Calculated properties

When orthorhombic Mo$_{3}$Rh (No. 71) is calculated with PBEsol, the formation enthalpy is 0.1 eV per atom.

We ran PET-OMat-S (machine-learned potential) on NaScSSe (P3m1) and found that its formation enthalpy is -1.6 eV per atom.

When Nb3Ru4Ag (I4/mmm) is calculated with SevenNet-0 (machine-learned potential), the formation enthalpy is -0.1 eV per atom.

When cubic MoVW$_{2}$ (No. 216) is calculated with LDA, the formation enthalpy is -0.1 eV per atom.

We ran PBEsol on tetragonal Y$_{2}$HfC$_{3}$ (No. 139) and found that its formation enthalpy is -0.3 eV per atom.

We ran PBEsol on Ag6Zn (C2/m) and found that its formation enthalpy is 0.0 eV per atom.

We ran mBEEF on monoclinic Mg$_{2}$Sn$_{2}$GeO$_{8}$ (No. 5) and found that its formation enthalpy is -2.2 eV per atom.

When monoclinic ordered MgSe$_{1.5}$S$_{0.5}$ (No. 6) is calculated with HSE06, the formation enthalpy is -0.9 eV per atom.

When trigonal ordered Ga$_{0.75}$Al$_{0.25}$As$_{0.25}$Sb$_{0.75}$ (No. 156) is calculated with LDA (remark: doubtful: it includes the strain energy of another functional's geometry), the formation enthalpy is -0.1 eV per atom.

We ran LDA on rhombohedral YMgNS (No. 166) (remark: doubtful: it includes the strain energy of another functional's geometry) and found that its formation enthalpy is -1.5 eV per atom.

We ran r2SCAN on rhombohedral La$_{2}$MnFeO$_{6}$ (No. 148) and found that its formation enthalpy is -2.9 eV per atom.

We ran BEEF-vdW on monoclinic CdAu$_{2}$F$_{8}$ (No. 12) and found that its formation enthalpy is -1.5 eV per atom.

When rhombohedral ordered Cd$_{0.6}$Mg$_{0.4}$S$_{0.2}$Se$_{0.8}$ (No. 160) is calculated with r2SCAN, the formation enthalpy is -1.1 eV per atom.

We ran PBEsol on cubic Al$_{2}$LaCu (No. 216) and found that its formation enthalpy is -0.2 eV per atom.

We ran r2SCAN on monoclinic Li$_{2}$PbBr$_{4}$ (No. 12) and found that its formation enthalpy is -1.5 eV per atom.

When cubic boron monoselenide (BSe) (No. 225) is calculated with LDA (remark: doubtful: it includes the strain energy of another functional's geometry), the formation enthalpy is 0.9 eV per atom.

When Ti2VSn (P4/mmm) is calculated with optB86b-vdW, the formation enthalpy is -0.2 eV per atom.

We ran RPA@r2SCAN on trigonal NbAlN$_{2}$ (No. 156) (remark: doubtful: it includes the strain energy of another functional's geometry) and found that its formation enthalpy is -0.9 eV per atom.

We ran rSCAN on thortveitite (scandium disilicate) (remark: doubtful: it includes the strain energy of another functional's geometry) and found that its formation enthalpy is -3.5 eV per atom.

When monoclinic YIn$_{2}$ScN$_{4}$ (No. 6) is calculated with PET-OMAD-S (machine-learned potential), the formation enthalpy is -0.8 eV per atom.

We ran TPSS on tetragonal Ba$_{3}$BeN$_{2}$O (No. 123) (remark: doubtful: it includes the strain energy of another functional's geometry) and found that its formation enthalpy is -1.3 eV per atom.

When La2CoSn (R3m) is calculated with HSE06, the formation enthalpy is -0.2 eV per atom.

We ran rev-vdW-DF2 on trigonal ZrSnPtS$_{6}$ (No. 156) and found that its formation enthalpy is -0.9 eV per atom.

We ran OFR2 on tetragonal YZrAl (No. 129) and found that its formation enthalpy is -0.3 eV per atom.